Simulation summary

PBEsol+D3 run on perfluoromethane (CF₄) (space group Cmc2₁), under 3 GPa pressure (remark: doubtful) finished: mh* (harmonic average over directions) = 4.828 m_0
PBEsol0 run on Pb₃Si₃N₈ (space group P6̄), +1.6% biaxial strain parallel to (0001), zero out-of-plane strain finished: calculated minimum direct band gap = 1.760 eV
LDA run on Nb₃P₂ (space group P4/mbm) finished: density of states within about 0.2 eV of the Fermi energy = 0.682 states/eV per atom
r2SCAN run on alpha-trilithium nitride finished: mean electronic dielectric constant ε∞ = 5.114, zero-frequency electronic refractive index (directional average) = 2.261 [observed: refractive index = 2.12 (at 589 nm)]
r2SCAN run on BaLa2Cu (space group R-3m) finished: atomic volume = 38.6 Å³/atom
PBEsol run on MgCu2SnS4 (space group P-42m) finished: formation energy per atom = -0.63 eV/atom
r2SCAN run on MgTaPtAu (space group P4/nmm) finished: density = 14.84 g/cm^3, mean nearest-neighbour (NN) spacing = 2.775 Å
TASK run on Pt₅NiPd₄ (space group P4/mmm), in the unit cell of Pt₅NiCu₄ finished: magnetic moment = 0.27 Bohr magnetons per atom
optB88-vdW run on Ti₄P₅ (space group I4/m) finished: density of states within about 0.2 eV of the Fermi energy = 0.412 states/eV per atom
r2SCAN run on Y₂In₄O₉ (space group Cm), (001) in-plane biaxial strain of -1% finished: ΔE vs. the undeformed cell = 2.660 meV per atom, mean in-plane stress (negative in compression) = -3.077 GPa
PET-OMat-S (machine-learned potential) run on BaAu₃Ni₂ (space group P6/mmm) finished: isotropic shear modulus μ (Hill approximation) = 35.41 GPa, Young's modulus (Voigt–Reuss–Hill average) = 94.27 GPa, elastic stiffness constant C11 = 121.3 GPa, elastic stiffness constant C12 = 68.49 GPa, elastic stiffness constant C13 = 76.63 GPa, elastic stiffness constant C33 = 163.2 GPa
SCAN run on Sn₂N₂Se (space group P6₃/mmc) finished: atomic volume = 15.8 Å³/atom